According to ωB97M-V//ωB97X-D3(BJ), the dissociation of gaseous ReO2(NH2)⁺ into ReO(NH2) and O⁺ (remark: not checked against measurements) has a 0 K dissociation energy of 11.76 eV.
At the ωB97M-V//ωB97X-D3(BJ) level, the gas-phase dissociation AlCl2(PH3)⁻ (in loosely held pieces) → AlCl(PH3)⁻ + Cl (remark: not checked against measurements) shows a 0 K dissociation energy of 5.31 eV.
At the ωB97M-V//ωB97X-D3(BJ) level, the gas-phase dissociation SiCpH3⁻ → SiH3⁻ + Cp (remark: not checked against measurements; the ion is at best metastable) shows a 0 K dissociation energy of 0.94 eV.
According to ωB97M-V//ωB97X-D3(BJ), the gas-phase dissociation Al(EtCp)Me⁺ → Al(EtCp)⁺ + CH3 (remark: not checked against measurements) has a 0 K dissociation energy of 3.69 eV.
At the ωB97M-V//ωB97X-D3(BJ) level, the gas-phase dissociation BH(NEtMe)⁺ → B(NEtMe)⁺ + H (remark: not checked against measurements) shows a 0 K dissociation energy of 4.89 eV.
According to ωB97M-V//ωB97X-D3(BJ), the fragmentation of gaseous ZrCl3I⁺ to ZrCl3⁺ and a neutral I atom (remark: not checked against measurements) has a 0 K dissociation energy of 1.35 eV.
According to ωB97M-V//ωB97X-D3(BJ), Al(SiH3)2⁺ → Al(SiH3)⁺ + SiH3 (gas phase) (remark: not checked against measurements) has a 0 K dissociation energy of 2.65 eV.
At the ωB97M-V//ωB97X-D3(BJ) level, the gas-phase dissociation SnCl3(NMe2)⁺ → SnCl3 + NMe2⁺ (remark: not checked against measurements; a ground state's spin is unsure; the ion is taken intact, though it has a lower isomer) shows a 0 K dissociation energy of 3.02 eV.
According to ωB97M-V//ωB97X-D3(BJ), the breakup of the free negative ion RhClBr2⁻ into RhBr2 and Cl⁻ fragments (remark: not checked against measurements; a ground state's spin is unsure) has a 0 K dissociation energy of 2.72 eV.
According to ωB97M-V//ωB97X-D3(BJ), the gas-phase dissociation GeMe3(SiCl3)⁻ → GeMe2(SiCl3) + CH3⁻ (remark: not checked against measurements) has a 0 K dissociation energy of 3.75 eV.
According to ωB97M-V//ωB97X-D3(BJ), the gas-phase dissociation WO2F2⁻ → WOF2 + O⁻ (remark: not checked against measurements) has a 0 K dissociation energy of 7.18 eV.
At the ωB97M-V//ωB97X-D3(BJ) level, the gas-phase dissociation SiH3(OSiMe3)⁺ → SiH3 + OSiMe3⁺ (rearranged) (remark: not checked against measurements) shows a 0 K dissociation energy of 2.12 eV.